crystal; symmetry; case; experimental value; functional; remark; mean electron effective mass [electron masses]
Sc2YAlN4; Pmmm; -; -; SCAN; -; 0.29
GeO; P4/nmm; sheet, 3 layers; -; r2SCAN+rVV10; -; 0.39
In3Al2N5 (indium aluminum nitride); Cm; -; -; r2SCAN+rVV10; -; 0.15
Al4PAs3; I-42m; -; -; GGA-PBEsol; -; 0.30
beta-gallium monoselenide; P63/mmc; -; electron mass 0.5 m_e (hexagonal, in the basal plane); PBE+D3(BJ); -; 0.11
NiTiCl6; R3; -; -; DFT-LDA; doubtful; 3.27
Na2LiN3O6; Imm2; -; -; GGA-PBEsol; -; 4.06
Mo2S3Te; Cm; -; -; PBE+D3(BJ); doubtful; 0.56
SnHfO3 (tin hafnium oxide); R-3; two-dimensional (2D) nanosheet, 1 layer; -; r2SCAN+rVV10; doubtful; 3.56
Sb6SSe4Te4; Cm; -; -; DFT-LDA; doubtful: the gap is so narrow that the bands may be inverted; 0.27
YSc4AlN6 (yttrium scandium aluminum nitride); Pm; -; -; mBJ; -; 0.35
Hf3SeS5; P31m; -; -; GLLB-SC; -; 0.61
NaBiSeTe; R3m; -; -; GGA-PBE; -; 0.15
Sc2InGaO6 (scandium indium gallium oxide); R3; -; -; GGA-PBEsol; -; 0.43
epsilon-indium(II) selenide; -; two-dimensional (2D) nanosheet, 2 layers; -; rSCAN; -; 0.17
Sn2SiGeO8; P1; -; -; DFT-LDA; -; 0.39